DFT results

silver aluminum telluride (space group I-42d)
functional: LDA
hole effective mass m_h* harmonically averaged over directions: 0.208 m_e